DFT results

* gas-phase dissociation MoCl3(NCMe)2⁺ → MoCl2(NCMe)2 + Cl⁺, NCMe: acetonitrile: ωB97M-V//ωB97X-D3(BJ) (remark: not checked against measurements) ΔE_diss(0 K) 10.28 eV
* a-Si2N2O with NH2, OH and NH surface densities of 1.7, 3.4 and 3.4 nm⁻², band of the bend of NH bonded to two Si (mixed with the antisymmetric Si-N stretch of NH bonded to two Si; 4 modes per cell), 1.2 nm² surface cell: rev-vdW-DF2 (remark: such values missed their lab check in r2SCAN+rVV10; one small patch, and a learned potential made the glass) intensity-weighted band center in the harmonic approximation 1127 1/cm
* AlCl3 adsorbed on the amorphous InGaZnO4 surface carrying 6.9 OH per square nanometre, not dissociated, surface concentration 0.86E14 cm-2: RPBE-D3//r2SCAN+rVV10 (remark: not checked against measurements; one small patch, and a learned potential made the glass; the surface is metastable, as it has a lower form; a bond of the surface opens) adsorption energy with respect to 1/2 Al2Cl6(g) -1.73 eV
* elementary step NH3* + * → NH2* + H* on Mo(111): r2SCAN+rVV10//rev-vdW-DF2 (remark: the same calculation in rev-vdW-DF2 missed its lab check) reaction barrier measured from the adsorbed reactant 0.83 eV, apparent activation barrier, referenced to the gas-phase reactant -0.37 eV